Crystal	Symmetry	Method	Result
ordered Ga0.2Sc0.6In0.2N	Imm2, #44	HSE06 hybrid DFT	calculated Eg^dir 2.294 eV
K2TiCl6	P-3m1, #164	r2SCAN meta-GGA	average ε∞ 3.260; directionally averaged long-wavelength refractive index 1.806; ne − no -0.020